reaction Rh(cod)(Cp)* → Rh(cyclo[CH2CH2CHCHCH2CHCHCH])(Cp)* + H* on Rh(111) precovered with 5.1 O per nm², 1.57 nm² cell, cod: 1,5-cyclooctadiene / rev-vdW-DF2 (remark: this method missed its lab check on clean surfaces' barriers; any barrier to entering the layer is left out) / E_TS − E(gas-phase reactant): -0.78 eV
reaction Si2H6* → 2 SiH3* on Si-terminated tetragonal MoSi2(112) precovered with 12.1 O per nm², 1.24 nm² cell / RPBE//rev-vdW-DF2 (remark: the layer has a lower arrangement that the search missed; the surface itself rearranges; the layer rearranges into a lower form than its reference; may include a further rebuilding of the surface; only an estimate, as no saddle converged) / E_TS − E(gas-phase reactant): 2.82 eV
the reaction Ru(PhEt)(chd)* → Ru(cyclo[C(CHCH3)CHCHCHCHCH])(chd)* + H* on Ru(0001) precovered with 0.6 PhEt per nm², 1.59 nm² cell, PhEt: ethylbenzene, chd: 1,3-cyclohexadiene / rev-vdW-DF2 (remark: this method missed its lab check on clean surfaces' barriers; any barrier to entering the layer is left out) / E_TS − E(gas-phase reactant): -1.35 eV
reaction Ir(EtCp)(cod)* → Ir(cyclo[C(CHCH3)CHCHCHCH])(cod)* + H* on Ir(111) precovered with 3.7 NH per nm², 1.61 nm² cell, cod: 1,5-cyclooctadiene / rev-vdW-DF2 (remark: this method missed its lab check on clean surfaces' barriers; the search may have missed a lower arrangement of the layer; any barrier to entering the layer is left out) / E_TS − E(gas-phase reactant): -0.13 eV
scission of surface-bound Al(CH2CHCH2)I2 into surface-bound AlI2 and CH2CHCH2 on the Al/Co termination of CoAl(110) / optB88-vdW//rev-vdW-DF2 (remark: the same calculation in rev-vdW-DF2 missed its lab check; only an estimate, as no saddle converged) / E_TS − E(gas-phase reactant): -2.69 eV
elementary step SiH3OC(CH3)(CHC(CH3)(O))(ads) → acac(ads) + SiH3(ads) on the Mo(110) surface, acac: acetylacetonate / RPBE//rev-vdW-DF2 (remark: it probably has a faster way to split) / E_TS − E(gas-phase reactant): -2.04 eV
loss of a single Cl ligand (Al(acac)Cl2* → Al(acac)Cl* + Cl*) on NiAl(110) with mixed Al/Ni termination, acac: acetylacetonate / RPBE//rev-vdW-DF2 (remark: the top lies below the separated reactants or products) / E_TS − E(gas-phase reactant): 0.41 eV
reaction Al(iPr-amd)(C2H5)2* → Al(C2H5)2* + iPr-amd* on Al-terminated θ-CuAl2(001), iPr-amd: N,N'-diisopropylacetamidinate / RPBE//rev-vdW-DF2 (remark: the saddle has no imaginary mode on a rigid slab; DFT didn't follow the whole path) / E_TS − E(gas-phase reactant): 2.26 eV
reaction AlH3(N(CH3)3)* → AlH2(N(CH3)3)* + H* on Al/Sc-terminated Al3Sc(111) precovered with 10.3 Sc per nm², 1.16 nm² cell / optB88-vdW//rev-vdW-DF2 (remark: the same calculation in rev-vdW-DF2 missed its lab check on clean surfaces' barriers; the saddle has no imaginary mode on a rigid slab) / E_TS − E(gas-phase reactant): -2.62 eV
reaction RuO4* → RuO3* + O* on Al-terminated RuAl(100) precovered with 6.5 CH3 per nm², 1.07 nm² cell / RPBE//rev-vdW-DF2 (remark: the barrier may be too high, as the path starts above the reactants' lowest state; the saddle has no imaginary mode on a rigid slab; the layer rearranges into a higher form than its reference, and a lower one may exist) / E_TS − E(gas-phase reactant): -2.44 eV / E_TS(covered) − E_TS(clean), both relative to the gas phase: 3.07 eV
the reaction Si3H8* → SiH3SiH2* + SiH3* on Si-terminated C54-TiSi2(111) precovered with 10.3 Cl per nm², 1.36 nm² cell / rev-vdW-DF2 (remark: this method missed its lab check on clean surfaces' barriers; the layer has a lower arrangement that the search missed; the saddle has no imaginary mode on a rigid slab; the surface itself rearranges; counts from the reactant's rearranged layer; the top may be too high, as its layer is in a higher form than the reactant's; may include a further rebuilding of the surface) / E_TS − E(gas-phase reactant): 1.87 eV
elementary step AlH2I* → AlHI* + H* at the Al/Rh-terminated (110) surface of RhAl / r2SCAN+rVV10//rev-vdW-DF2 (remark: the same calculation in rev-vdW-DF2 missed its lab check) / E_TS − E(gas-phase reactant): -3.68 eV
reaction cyclo[CH2CH2CH2CH2CH2]* → cyclo[CH2CH2CH2CH2CH]* + H* on Al-terminated γ-TiAl(110) / RPBE//rev-vdW-DF2 / E_TS − E(gas-phase reactant): 1.89 eV
decomposition of adsorbed SiI3N(C(CH3)(NCH(CH3)2))(CH(CH3)2) to adsorbed N,N'-diisopropylacetamidinate and adsorbed SiI3 on the silicon-terminated (111) surface of CoSi2, iPr-amd: N,N'-diisopropylacetamidinate / optB88-vdW//rev-vdW-DF2 (remark: the same calculation in rev-vdW-DF2 missed its lab check) / E_TS − E(gas-phase reactant): 1.41 eV
elementary step AlF2I* → AlFI* + F* at the Al/Ir-terminated (110) surface of IrAl / rev-vdW-DF2 (remark: this method missed its lab check) / E_TS − E(gas-phase reactant): -1.51 eV
SiCl3N(C(CH3)(NCH3))(CH3)_ad → SiCl2N(C(CH3)(NCH3))(CH3)_ad + Cl_ad at the silicon-terminated (011) surface of MnP-structured RhSi (b < a < c) / rev-vdW-DF2 (remark: this method missed its lab check; the saddle is mainly another motion than the bond's breaking) / E_TS − E(gas-phase reactant): -0.84 eV